The reaction O-H* + RuCp2 → O-Ru(C5H5)* + CpH (RuCp2 = bis(cyclopentadienyl)ruthenium) on amorphous Ta2O5 with 4.7 OH per nm² (1.27 nm² cell, gas at 10 Pa) was studied in transition-state theory on r2SCAN+rVV10 (remark: this method missed its lab check on sticking probabilities; one patch of a glass that a learned potential made; the slab has a lower form), where its log10 of the net rate per site in s⁻¹, ignoring competing reactions (150 °C) equals -9.9, its log10 of the net rate per site in s⁻¹, ignoring competing reactions (250 °C) equals -7.0, its log10 of the net rate per site in s⁻¹, ignoring competing reactions (350 °C) equals -5.2 and its log10 of the net rate per site in s⁻¹, ignoring competing reactions (450 °C) equals -3.9.

Within r2SCAN+rVV10 + SOC, vanadium on Zr's site in free-standing monolayer 1T-ZrSe2 (remark: such values missed their lab check) is found to have a transition level above valence band (-1/-2) of 0.81 eV, a transition level below conduction band (-1/-2) of -0.13 eV and a transition level relative to the vacuum level (-1/-2) of -5.02 eV.

Al(CH3)Cl2 adsorbed on Al/Ir-terminated IrAl(110) was studied in detailed balance with unit sticking on optB88-vdW//rev-vdW-DF2 (remark: the same calculation in rev-vdW-DF2 missed its lab check on binding energies), where its log10 of the desorption rate constant in s⁻¹ (200 °C) equals -2.6, its log10 of the desorption rate constant in s⁻¹ (300 °C) equals 0.8 and its log10 of the desorption rate constant in s⁻¹ (400 °C) equals 3.2.

Within LAK, TlCu2Te2 (space group #139) (structure optimized with r2SCAN) is found to have a mean Fermi velocity of 5.92 ×10⁵ m/s.

the gas-phase reaction InH2(SH) → InH2 + SH was studied in r2SCAN-D4//PBE0-D3(BJ) (remark: not checked against measurements), where its bond dissociation enthalpy at 298 K equals 323.7 kJ/mol.

an Si2=N• dangling bond near the Si3N4/polar GaN interfaces (1.8 Å into the amorphous Si3N4 from interface 2, the N face, (000-1), of GaN against Si3N4, total charge 0, reaction: among the atoms of N• + H2, a step that breaks N-H and N-H and forms N-H) was studied in RPBE (remark: one path at one site in one model; not checked against measurements), where its reaction energy from separated reactants to separated products equals 0.16 eV.

Within scalar-relativistic r2SCAN, a pair of neutral H and Xe atoms in vacuum (unrestricted formalism, lowest electronic state obtained) is found to have a net number of unpaired spins (1.2 Å apart) of 1, a net number of unpaired spins (1.3 Å apart) of 1, a net number of unpaired spins (1.4 Å apart) of 1, a net number of unpaired spins (1.5 Å apart) of 1, a net number of unpaired spins (1.6 Å apart) of 1 and a net number of unpaired spins (1.8 Å apart) of 1.

Within PBE0-D3(BJ) on r2SCAN+rVV10 geometries, one He atom in InGaZnO4 in the amorphous state (in the ring of 1 Ga, 2 In, 1 Zn and 4 O atoms forming one cell's bottleneck, centered 1.52 Å from the closest atom of the undeformed glass, with a closest contact of 2.07 Å between He and O) (remark: not checked against measurements; a learned potential made the glass) is found to have a barrier to permeation (highest point of the easiest path through the glass, relative to the free gas) of 1.52 eV and a barrier to diffusion (highest point of the easiest path through the glass, relative to the lowest site) of 1.17 eV.

Within scalar-relativistic r2SCAN, a pair of neutral Be and Sc atoms in vacuum (lowest-energy electronic solution found) is found to have a highest occupied orbital energy (0.7 Å apart) of -4.43 eV, a highest occupied orbital energy (0.8 Å apart) of -4.08 eV, a highest occupied orbital energy (0.9 Å apart) of -3.99 eV, a highest occupied orbital energy (1 Å apart) of -4.02 eV, a highest occupied orbital energy (1.1 Å apart) of -4.08 eV and a highest occupied orbital energy (1.2 Å apart) of -4.13 eV.

A Ga atom (bonded to 4 O at 1.85 to 1.93 Å) in In-Ga-Zn oxide (amorphous, 2:1:1 metal atomic ratio) (melt-quench model no. 4, without defects) was studied in HSE06 on r2SCAN geometries (remark: such values missed their lab check; a learned potential made the glass), where its quadrupole coupling C_Q of ⁷¹Ga equals 15.0 MHz.

Within hybrid DFT (HSE06), a missing Si atom in 4H-silicon carbide (space group #186) (4H polytype, charge -2, spin 1, on the quasi-cubic site of Si, about Cs symmetry, nucleus: C with 4 Si at 1.88 to 1.89 Å, 3.13 Å from the atom with the most spin) (remark: not fully relaxed) is found to have an isotropic ¹³C hyperfine coupling a of -9.78 MHz, an axial ¹³C hyperfine coupling b (A∥ = a + 2b) of -1.00 MHz, a net spin on the atom (in its Voronoi cell) of 0.038 electrons, a net s spin on the atom (in its PAW sphere) of -0.002 electrons and a net p spin on the atom (in its PAW sphere) of 0.026 electrons.

Within PBEsol on rescaled r2SCAN geometries, interstitial P in NiAl (space group Pm-3m) (under 1 bar of P2, if no compound forms) (remark: not checked against measurements) is found to have a log10 of the solubility in P atoms per host atom (100 °C) of -41.0, a log10 of the solubility in P atoms per host atom (400 °C) of -24.4 and a log10 of the solubility in P atoms per host atom (800 °C) of -16.7.

Within r2SCAN on HSE06 geometries, an O self-interstitial in ferroelectric orthorhombic hafnium oxide (charge -1, spin 1/2, about C1 symmetry, nucleus: O with 3 Hf at 2.05 to 2.14 Å, 2.48 Å from the atom with the most spin) (remark: this charge is never the stable one; the electron may be partly the host's own; in a test radical the isotropic part was over 25% off the all-electron value) is found to have an isotropic ¹⁷O hyperfine coupling a of -7.74 MHz and an axial ¹⁷O hyperfine coupling b (A∥ = a + 2b) of -6.23 MHz.

Within transition-state theory on CCSD(T)//PBE0-D3(BJ), the gas-phase reaction Se(OiPr)2 + H2O → Se(OH)(OiPr) + iPrOH (remark: not checked against measurements; the barrier from the reactants' complex may be much higher) is found to have a log10 of the rate per molecule in s⁻¹ under 100 Pa of the co-reactant (200 °C) of -11.9, a log10 of the rate per molecule in s⁻¹ under 100 Pa of the co-reactant (300 °C) of -9.4 and a log10 of the rate per molecule in s⁻¹ under 100 Pa of the co-reactant (400 °C) of -7.7.

SiH4 adsorbed on Rh(111) precovered with 6.0 Cl per nm² (1.01 nm² cell) was studied in optB88-vdW//rev-vdW-DF2 (remark: the same calculation in rev-vdW-DF2 missed its lab check on clean surfaces; a pose with a barely broken bond is lower; an adsorbed state may be short-lived; it may split as it lands), where its adsorption energy (negative if bound) equals -1.28 eV.

Within harmonic transition-state theory on RPBE//rev-vdW-DF2, Mo(OH)(a) → Mo(a) + OH(a) on the (112) face of tetragonal MoSi2 terminated by Si (remark: the saddle is mainly another motion than the bond's breaking) is found to have a log10 of the forward rate constant in s⁻¹ (200 °C) of -3.4, a log10 of the forward rate constant in s⁻¹ (300 °C) of -0.7, a log10 of the forward rate constant in s⁻¹ (400 °C) of 1.2 and a log10 of the backward rate constant in s⁻¹ (300 °C, per site at unit coverages) of 1.6.

Within scalar-relativistic r2SCAN, a pair of neutral H and Re atoms in vacuum (lowest-energy electronic solution found) is found to have an energy of the next electron configuration found above the lowest (1.3 Å apart) of 0.48 eV and an energy of the next electron configuration found above the lowest (1.4 Å apart) of 0.46 eV.

Within hybrid DFT (HSE06), a substitutional Mn impurity at the Zn site in wurtzite zinc oxide (q = +2, S = 3/2, approximate Cs symmetry) is found to have a net spin on all the Mn atoms of 2.87 electrons, a net spin on all the O atoms of 0.09 electrons and a net spin on all the Zn atoms of 0.04 electrons.

a shorted capacitor of wurtzite Al0.67Sc0.33N (0001) between Al(111) electrodes (8 cation planes thick, ordered alloy with zigzag chains of the rarer cation, fcc Al strained to fit the film, abrupt single-domain model, with 1/3 N added for each outermost cation at its top interface) was studied in PBEsol on r2SCAN+rVV10 geometries (remark: not checked against measurements; an electrode reconstructed), where its difference between the polarities in the two interfaces' mean electron barrier (polarized up minus down) equals -0.11 eV and its energy difference between the polarities (polarized up minus down) equals 0.08 J/m².

Within PBE0-D3(BJ)//ωB97X-D3(BJ), gaseous Hf(MeCp)2 (name: bis(methylcyclopentadienyl)hafnium) (remark: not checked against measurements; a ground state's spin is unsure) is found to have a vertical ionization energy of 5.32 eV, an adiabatic ionization energy of 5.12 eV and a vertical electron affinity of 0.24 eV.

Within transition-state theory on optB88-vdW//r2SCAN+rVV10, the reaction [C5H7O2]* + Hf(NMe2)4 → NMe2* + [C5H7O2]Hf(NMe2)3* (Hf(NMe2)4 = tetrakis(dimethylamido)hafnium) at a full inhibitor layer of acetylacetone (enol) (bound by Hacac + OH* → C5H7O2* + H2O; 3.0 per nm²) on hydroxylated monoclinic ZrO2(-111) with 4.5 bridging OH nm⁻² (surface cell area 1.33 nm², p = 10 Pa) (remark: not checked against measurements; from a constrained structure, not a true saddle; the final products' energy is unknown; with estimated vibrations) is found to have a log10 of the net rate per site in s⁻¹, ignoring competing reactions (150 °C) of -48.9, a log10 of the net rate per site in s⁻¹, ignoring competing reactions (250 °C) of -41.2 and a log10 of the net rate per site in s⁻¹, ignoring competing reactions (350 °C) of -35.9.

polar orthorhombic (Pca21) HfO2 with Ba on 3.12% of the cation sites and compensating vacancies on 1.56% of the O sites (ε_biax = -2%, (001) film, one Hf31BaO63 SQS, monodomain, axes: 1 long, 3 along P (P = 0 in fluorite)) was studied in DFT (r2SCAN) (remark: not checked against measurements), where its piezoelectric constant d33,f of a clamped film (along its normal) equals -1.72 pm/V.

the reaction CH3OH* → CH3O* + H* on Si-terminated PtSi(011) (axes b < a < c) was studied in rev-vdW-DF2 (remark: this method missed its lab check), where its activation barrier from the adsorbed reactant equals 0.29 eV and its energy of the transition state relative to the gas-phase reactant equals -0.52 eV.

Within scalar-relativistic r2SCAN, an isolated pair of neutral Zn and Se atoms (lowest electronic state found, relative to the separate atoms) (remark: not checked against measurements) is found to have an interaction energy (2 Å apart) of -1.132 eV and an interaction energy (2.2 Å apart) of -1.290 eV.